First-principles data

Calculations on a rock-salt zirconium(IV) carbide(0 0 1) slab (14.0 Å film) with PBEsol yield a mean nearest-neighbour distance of 2.288 Å, a distance between the top and bottom atomic planes of the slab of 11.65 Å and a minimum nearest-neighbour distance of 2.228 Å.

Calculations on a NiPtSn₂(0 1 0) slab [Pnnm] (10.6 Å film) with PBE yield a mean nearest-neighbour distance of 2.643 Å, a distance between the top and bottom atomic planes of the slab of 9.116 Å and a minimum nearest-neighbour distance of 2.628 Å.

Calculations on the (110) surface of DyNiSb [F-43m] (4.4 Å film) with PBEsol yield a mean nearest-neighbour distance of 2.531 Å, a distance between the top and bottom atomic planes of the slab of 2.436 Å and a minimum nearest-neighbour distance of 2.508 Å.

Calculations on the (001) surface of CsSrBr3 [Pnma] (4.0 Å film) with PBEsol yield a mean nearest-neighbour distance of 3.031 Å, a distance between the top and bottom atomic planes of the slab of 2.444 Å and a minimum nearest-neighbour distance of 2.877 Å.

Calculations on a Hg₂Te₃Zn(0 1 0) slab [Imm2] (13.3 Å film) with r²SCAN yield a mean nearest-neighbour distance of 2.700 Å, a distance between the top and bottom atomic planes of the slab of 11.54 Å and a minimum nearest-neighbour distance of 2.618 Å.

Calculations on the (110) surface of Heusler Co2MnGa [Fm-3m] (6.1 Å film) with PBE yield a mean nearest-neighbour distance of 2.422 Å, a distance between the top and bottom atomic planes of the slab of 4.333 Å and a minimum nearest-neighbour distance of 2.371 Å.

With LDA, we obtain for a lead monotelluride(1 1 0) slab [Fm-3m] (13.5 Å film) a mean nearest-neighbour distance of 3.037 Å, a distance between the top and bottom atomic planes of the slab of 11.51 Å and a minimum nearest-neighbour distance of 3.016 Å.

With r²SCAN, we obtain for a calcium pernitride(1 0 0) slab [I4/mmm] (3.5 Å film) a mean nearest-neighbour distance of 1.623 Å, a distance between the top and bottom atomic planes of the slab of 1.896 Å and a minimum nearest-neighbour distance of 1.239 Å.

Calculations on a CoO₂Pd delafossite(11-20) slab (5.6 Å film) with LDA yield a mean nearest-neighbour distance of 1.852 Å, a distance between the top and bottom atomic planes of the slab of 4.125 Å and a minimum nearest-neighbour distance of 1.805 Å.

With PBEsol, we obtain for an Ag₂AlCu(11-20) slab [P3m1] (5.7 Å film) a mean nearest-neighbour distance of 2.517 Å, a distance between the top and bottom atomic planes of the slab of 4.145 Å and a minimum nearest-neighbour distance of 2.393 Å.

Calculations on a sheet of Nb3SnSe5S3 with PBEsol yield a mean nearest-neighbour distance of 2.520 Å, an out-of-plane distance between the outermost atoms of 3.253 Å, an a-axis length of 7.185 Å, a cell length b of 12.46 Å, an average distance d_avg from S to the 3 nearest atoms of 2.496 Å and an average distance d_avg from Se to the 3 nearest atoms of 2.628 Å.

With PBEsol, we obtain for a rock-salt europous oxide(1 1 0) slab (8.8 Å film) a mean nearest-neighbour distance of 2.379 Å, a distance between the top and bottom atomic planes of the slab of 7.066 Å and a minimum nearest-neighbour distance of 2.287 Å.